{"compound": "ZrPo", "space_group": "No. 194", "method": "HSE06", "computed band gap [eV]": 0.00}
{"compound": "laurionite-type SrHOI", "system": "(110) surface plane, 9.2 Å thick film", "method": "HISS", "computed band gap [eV]": 4.84}
{"compound": "VMo2", "system": "(010) film, about 11 Å thick ({110} on the underlying cubic axes)", "method": "GGA-PBEsol", "computed band gap [eV]": 0.00}
{"compound": "LaNiCu2", "space_group": "R3m", "method": "LDA", "computed band gap [eV]": 0.00}